Simulation summary

Co1 Ni4 in No. 166
functional: EAM (force field)
lowest ω_opt(Γ) (< 0 if imaginary): 30.97 1/cm

Pd3 Si4 Y2 Zn1 in No. 115
functional: PET-OMAD-S (machine-learned potential)
volume per atom: 16.8 A^3/atom

C1 V1 in No. 63
functional: PBEsol+DMFT
maximum dynamically screened moment of a d shell in the paramagnetic state: 0.081 Bohr magnetons
maximum instantaneous local moment of a d shell: 1.751 Bohr magnetons
quasiparticle mass enhancement: 1.171

Ag1 Au1 Ti2 in No. 139
functional: MACE-MPA-0 (machine-learned potential)
lowest ω_opt(Γ) (< 0 if imaginary): 93.65 1/cm

Ag1 Al2 In1 Te4 in No. 82
functional: PBEsol
density of states within about 0.2 eV of the Fermi energy: 0.088 states/eV per atom

S1 Se2 Te3 Ti3 in No. 156, at the lattice parameters of Hf₃SSe₂Te₃
functional: rMS-RPBEl
density of states within about 0.2 eV of the Fermi energy: 0.349 states/eV per atom

C1 Ga1 Ti2 in No. 160, under uniaxial strain of +1% in the [1-100] direction
functional: HSE06
density of states within about 0.2 eV of the Fermi energy: 0.219 states/eV per atom
mean carrier speed at the Fermi energy: 6.068 10⁵ m/s
energy relative to the unstrained structure: 1.311 meV atom⁻¹
longitudinal stress in uniaxial tension (+) or compression (−): 3.095 GPa

ordered Ga₀.₂₅Al₀.₇₅As in No. 160, (0001) biaxial strain, ε = -2%
functional: PBEsol
energy relative to the unstrained structure: 9.527 meV atom⁻¹
mean in-plane stress σ_∥ (positive = tensile): -3.381 GPa

In2 Ni4 Sb2 Ti3 Zr1 in No. 5
functional: PBEsol
remark: doubtful
harmonic mean of the directional hole effective masses: 0.909 m_0

GeSiO4 in Cm, Cm order with 50% unlike pairs
functional: r²SCAN
total energy with respect to the Cm configuration with 75% unlike-atom pairs: -0.774 meV atom⁻¹

C1 Cr1 Mn1 Sc2 Si2 in No. 8, ordered Cm structure with 100% unlike-atom pairs
functional: AM05
magnetic moment per atom: 0.07 μB per atom

Hg1 Mn1 Zn3 Zr1 in No. 160, under uniaxial strain of +0.8% in the [0001] direction
functional: MVS
density of states within about 0.2 eV of the Fermi energy: 0.550 states/eV per atom
spin polarization ratio near the Fermi energy: -19.59 %
highest spin moment of any atom: 3.733 Bohr magnetons

P1 Rh1 Th1 in No. 216
functional: revM06
volume per atom: 21.8 A^3/atom

Al2 As1 In3 N2 P2 in No. 6, under uniaxial strain of +2% in the [001] direction
functional: HSEsol
calculated band-gap energy: 0.00 eV

Au4 Hf1 Sc1 in No. 12
functional: PET-OMat-S (machine-learned potential)
bulk elastic modulus: 135 GPa

Br5 Cs2 Ni1 in No. 123
functional: PBEsol
Hill shear modulus: 8.06 GPa
E_VRH: 19.77 GPa
maximum phonon frequency at Γ (simulation cell): 280.7 1/cm
highest spin moment of any atom: 0.313 Bohr magnetons
Poisson's ratio from the Hill-averaged bulk and shear moduli: 0.226
speed of sound (longitudinal, polycrystalline): 2.307 km/s

CuAl2-type Cr₂B, under uniaxial strain of +2% in the [001] direction
functional: PBEsol
reflectance (589 nm): 59.59 %
real refractive index (589 nm): 3.693
real refractive index (193 nm): 1.268
imaginary part of the refractive index at 193 nm: 2.370

Cu2 Ge1 Hg1 S2 Te2 in No. 5
functional: PBEsol
volume per atom: 23.5 A^3/atom

FeCo7 in Fm-3m, -2% biaxial strain in the (001) plane
functional: PBEsol
energy relative to the unstrained structure: 8.799 meV atom⁻¹
mean in-plane stress σ_∥ (positive = tensile): -6.743 GPa

L21 Co₂FeSi
functional: r²SCAN
volume per atom: 11.0 A^3/atom

C1 Pb1 Y2 in No. 194
functional: PBEsol
bulk elastic modulus: 80 GPa

Cu1 Li14 Mn1 O9 in No. 143, (0001) biaxial strain, ε = +1%
functional: r²SCAN
perpendicular strain ε_⊥ along the (0001) normal: -0.749 %

B2 CoSi, (001) biaxial strain, ε = -3%
functional: MACE-MPA-0 (machine-learned potential)
energy relative to the unstrained structure: 5.987 meV atom⁻¹
mean in-plane stress σ_∥ (positive = tensile): -2.967 GPa

SrLi4Ge3 in P4/mmm, on the lattice of SrMg4Ge3
functional: r²SCAN
mean distance to the closest neighbouring atom: 2.713 Å
average distance from the Li site to its 4 nearest neighbors: 2.777 Å

Cd3 S1 Se5 Zn3 in No. 156
functional: Stillinger-Weber (force field)
Hill shear modulus: 31.88 GPa
E_VRH: 81.86 GPa
elastic stiffness coefficient c11: 114.1 GPa
elastic stiffness coefficient c12: 45.14 GPa
elastic stiffness coefficient c13: 36.64 GPa
elastic stiffness coefficient c33: 104.6 GPa

Cu1 P4 Pd3 Sr2 in No. 115, (001) biaxial strain, ε = -1.5%
functional: LDA
calculated band-gap energy: 0.00 eV

Ba2 Ni1 Pt1 Sb2 in No. 187
functional: PBEsol
density of states within about 0.2 eV of the Fermi energy: 0.925 states/eV per atom
spin polarization ratio near the Fermi energy: -10.74 %
Hill shear modulus: 24.36 GPa
E_VRH: 64.50 GPa
elastic stiffness coefficient c11: 114.6 GPa
elastic stiffness coefficient c12: 74.44 GPa

Fe1 Ir2 Nb1 in No. 123
functional: r²SCAN
remark: doubtful
elastic stiffness coefficient c44: 147.8 GPa
Poisson's ratio from the Hill-averaged bulk and shear moduli: 0.303
speed of sound (longitudinal, polycrystalline): 5.234 km/s
S-wave velocity of the polycrystalline material: 2.784 km/s
elastic Debye temperature θ_D: 379.7 K

Hg2 S1 Se2 Zn1 in No. 156, external pressure of 6 GPa
functional: HSE12s
calculated band-gap energy: 0.00 eV

Bi1 Ca1 Cu1 in No. 62
functional: r²SCAN
remark: doubtful: it relaxed to a cell whose proportions differ from the given one's by over 8%
volume per atom: 24.9 A^3/atom

Al2 As1 B1 P2 in No. 156
functional: HSE06
volume per atom: 18.2 A^3/atom

ordered GaAs₀.₇₅Sb₀.₂₅ in No. 160
functional: PBEsol
ΔE_f: -0.24 eV per atom